Simulation summary

Task: estimate the r2SCAN meta-GGA result for lithium aluminum nitride (Ia-3) (at 600 K).
Answer: median mean free path Λ of thermal energy carriers 17 nm, κ-weighted median phonon speed 6.2 km s⁻¹ and median lifetime of the phonons responsible for heat conduction 2.3 ps

Q: What does r2SCAN meta-GGA give for ZnSrOSe (P63mc)?
A: The NN Zn–O separation is 1.89 Å, the NN Sr–O separation is 2.42 Å and the NN Zn–Se separation is 2.50 Å.

Task: estimate the r2SCAN meta-GGA result for Ti11Se4 (C2/m) (remark: without LO-TO splitting).
Answer: highest optical phonon frequency at Γ 318 cm^-1

Task: estimate the r2SCAN meta-GGA result for Ba2PrSbO6 (R-3).
Answer: average on-site force constant of Ba 85 N/m, average on-site force constant of Pr 252 N/m, average on-site force constant of Sb 568 N/m and average on-site force constant of O 167 N/m